According to DFT-r2SCAN, RhZr23N12 (Pmm2) (no spin) has a theoretical density of 6.85 g cm⁻³, an E_coh of 6.70 eV per atom and a total DOS at the Fermi energy of 0.432 per eV per atom. According to r²SCAN+rVV10, a (010)-oriented surface of BiIn2Te3 (Immm, #71) has a vacuum work function of 4.31 eV. According to DFT-r2SCAN, Sr3Bi2Se6 (R-3m, #166) has a V/N of 30.6 Å3/atom. At the r²SCAN+rVV10 level, a (010)-oriented surface of Cu2ZnSiTe2S2 (Fmm2, #42) (remark: a learned potential puts a cut that couldn't be used 0.13 J/m² lower) shows a CBM depth below vacuum (semi-local functional) of 4.50 eV and a depth of the valence band maximum below the vacuum level in semilocal DFT of 4.91 eV. According to DFT-r2SCAN, W2FeB2 (Immm) (remark: the magnetic order is undecided) has a net spin moment of 0.00 μ_B/atom. According to r²SCAN+rVV10, Zr2TcIn (Fm-3m, #225) has an E_f of -0.31 eV per atom. At the the study of a defect (r²SCAN+rVV10, against HSE06's band edges) level, the point defect Pd_As in anorpiment (diarsenic trisulfide) shows a defect formation enthalpy at mid-gap EF under the growth conditions most favourable to the defect of 1.48 eV. According to DFT-r2SCAN, Sr2Au3Ge5 (Ibam) has a V/N of 21.6 Å3/atom. At the BEEF-vdW, on RPBE's structures level, a (100)-oriented surface of kingstonite (Rh3S4) shows a H adsorption energy (BEEF-vdW) of -0.48 eV, a CO adsorption energy (BEEF-vdW) of -1.11 eV and a ΔΔE_ads(H − CO) from DFT with BEEF-vdW of 0.64 eV. According to r²SCAN, for the best-conducting or the mean polarisation, ScTi2N3 (Immm, #71) (wavelength: 633, thickness: 10) has a lowest plasmon resonance energy (max-conductivity or avg. polarization) of 2.18 eV. At the the study of doping limits (r²SCAN, against HSE06's band edges) level, Y6WO12 (R-3) shows an n-type doping limit below the conduction band minimum of 0.59 eV and an E_pin(p-type) − E_VBM of 1.24 eV. At the DFT-HSE06 level, MgZnSeS (R3m, #160) shows a V/N of 23.0 Å3/atom.